## α-cristobalite SiO2(101) with 4.9 single silanols per nm², band of the O-H stretch of hydrogen-bonded OH bonded to Ge (one mode per cell) at the reacting site after the step Ge-O-H* + HfCl4 → Ge-O-HfCl3* + HCl (earlier: GeCl4 binds at O-H and loses Cl as HCl, then H2O replaces the grafted group's Cl with OH, releasing HCl (three times)), 1.6 nm² cell
r2SCAN+rVV10 results
remark: the product may have lower forms
mean internuclear distance r of the bonds taking part in the stretch: 0.989 Å
longitudinal interatomic force constant (Cartesian IFC) of the bond: 37.7 eV/Å²
HB length (H...O): 1.70 Å